First-principles data

When a neutral As interstitial in Ga3AsSb2 [Pmm2] (24-atom cell) is calculated with r2SCAN meta-GGA, the theoretical HOMO-LUMO energy gap ΔEHL is 0.000 eV.
We ran MS-B86bl on a neutral palladium vacancy defect (v(Pd)) (next to 2 Bi, 8 Pd and 2 Ti) in BiPd6Ti [P4/mmm, tetragonal] (periodic cell with 32 atoms) and found that its density of states within about 0.4 eV of the Fermi energy is 0.519 states/eV per atom.
When the (110) surface of TiZr2HfN4 [P4mm, tetragonal] (d_slab = 4.5 Å) is calculated with r2SCAN meta-GGA, the workfunction is 2.65 eV.
When La2InGaO6 [P21/c] is calculated with DFT (PBEsol), the atomic volume is 12.9 Å^3/atom.
We ran HISS on the (001) surface of SnGe3 [Cmcm] (8.3 Å film, hydrogen-capped) (remark: doubtful: this k-mesh is coarse for a metal) and found that its ionization potential (IP) is 4.94 eV.
We ran PET-OMat-S (machine-learned potential) on substitutional copper on the germanium site (Cu(Ge)) in hexagonal Mn3Ge [P63/mmc, hexagonal] (substitution level 1/6) and found that its substitution energy E_sub is 1.04 eV.
We ran r2SCAN meta-GGA on substitutional germanium on the aluminum site (Ge(Al)) (site 1 of 6) in Al12Nb3Ta [P2/m, monoclinic] (substitution level 1/24) and found that its a is 5.070 Å, its unit-cell parameter b is 5.420 Å, its c-axis lattice parameter is 9.188 Å, its average distance from the dopant site to its 12 nearest neighbors is 2.823 Å and its atomic volume change ΔΩ/Ω0 is 0.002 %.
When Sr4Ba5 [I4/mmm, tetragonal] is calculated with DFT (PBEsol), the lowest zone-center optical phonon frequency (negative if imaginary) is 23.02 cm⁻¹.
When the (11-20) surface of V2SiN2S2 [P-6m2, hexagonal] (d_slab = 6.0 Å) is calculated with HSE06 hybrid DFT (remark: doubtful), the electron affinity χ is 5.38 eV.
When As substituting for Te (site 2 of 4) in Pb3Sn2SeTe4 [Cm] (1 in 12) is calculated with HSE06 hybrid DFT (remark: doubtful: it includes the strain energy of another functional's geometry), the substitution energy E_sub is 1.15 eV.
We ran HSE06 hybrid DFT on the (10-10) surface of TlBaSb [P63mc, hexagonal] (d_slab = 12.6 Å) and found that its theoretical bandgap energy is 0.63 eV.
We ran WC on TiHfGe2Se8 [I-4, tetragonal] and found that its density of states within about 0.4 eV of the Fermi energy is 0.338 states/eV per atom.